BLYP run on HfZrSi₂S₂ [Imma] finished: energy of mixing from ZrSiS and HfSiS in the P4/nmm structure = 0.327 meV/atom
B3LYP run on Hf₃ZrSi₄S₄ [I4mm] (remark: doubtful: it includes the strain energy of another functional's geometry) finished: energy of mixing from ZrSiS and HfSiS in the P4/nmm structure = 1.756 meV/atom